Calculated properties

When SrLaC4 (P2/c) is calculated with r2SCAN, the minimum ħω_p over polarizations is 2.99 eV, the intermediate-to-maximum principal plasma frequency ratio is 1, the solar absorption efficiency of a flat surface is 57 %, the light transmittance τv of a layer of thickness 10 nm under daylight illumination is 92 %, the negative of the ratio of the real to the imaginary part of the permittivity at 633 nm is 0.10 and the 633 nm reflectivity is 27 %. When K₁₄Cu₃₀Au₁₅ intermetallic (P4/mmm) (wavelength: 633, thickness: 10) is calculated with PBEsol, the minimum ħω_p over polarizations is 0.85 eV, the intermediate-to-maximum principal plasma frequency ratio is 1, the 633 nm reflectivity is 34 %, the negative of the ratio of the real to the imaginary part of the permittivity at 633 nm is 0.00, the L* colour parameter is 66 and the color coordinate a* is 2. When the scandium zirconium nitride Sc₂₀Zr₇N₂₆ (R3m) (wavelength: 555, thickness: 200) is calculated with r2SCAN, the minimum ħω_p over polarizations is 3.84 eV, the intermediate-to-maximum principal plasma frequency ratio is 0.96, the energy width ΔE of the transparent range above the lowest plasmon resonance is 0.00 eV, the 555 nm reflectivity is 8 %, the negative of the ratio of the real to the imaginary part of the permittivity at 555 nm is 0.00 and the L* colour parameter is 38. We ran r2SCAN on Ag5Br2Cl4 (R-3m) and found that its minimum ħω_p over polarizations is 0.54 eV, its intermediate-to-maximum principal plasma frequency ratio is 1, its solar absorption efficiency of a flat surface is 80 %, its light transmittance τv of a layer of thickness 10 nm under daylight illumination is 95 %, its negative of the ratio of the real to the imaginary part of the permittivity at 633 nm is 0.00 and its 633 nm reflectivity is 7 %.